formula & symmetry & system & theory & V/N [A^3/atom] \\
\hline
Nb$_{3}$SnS$_{8}$ & P$\bar{3}$m1 & - & rVV10 & 22 \\
MgLaPdSi$_{2}$ & F222 & - & GGA-PBEsol & 19 \\
Ba$_{2}$Sc$_{2}$P$_{2}$O & I4/mmm & - & SevenNet-l3i5 (machine-learned potential) & 27 \\
Cs$_{2}$SrSn$_{2}$Se$_{3}$S & Cm & - & PET-MAD-S 1.6 (machine-learned potential) & 35 \\
Zn2C & P63/mmc & - & GGA-PBEsol & 14 \\
Sr3PdAs4 & Immm & - & BEEF-vdW & 28 \\
Cd2HgZnSe4 & Amm2 & - & PET-OMAD-S (machine-learned potential) & 27 \\
Sr$_{2}$Mg$_{2}$SiGe & P4mm & - & SCAN & 26 \\
Ga$_{2}$Al$_{3}$Bi$_{5}$ & I$\bar{4}$m2 & - & r²SCAN & 32 \\
Cu2CdSnSTe3 & Cm & at 0.5 GPa & HSE06 & 28 \\
BaCuBSe3 & C2/m & at 6 GPa & r²SCAN & 22 \\
CaY$_{2}$InO & P4/mmm & - & r²SCAN & 22 \\
Sc2Au3Zn & P-3m1 & - & HISS+SOC & 18 \\
InGaSeTe & P3m1 & - & LDA & 28 \\
InGa$_{5}$As$_{6}$ & R3 & - & MS-PBEl & 24 \\
Ga$_{4}$NAs$_{2}$Sb & I$\bar{4}$2m & under 0.5 GPa pressure & r²SCAN & 20 \\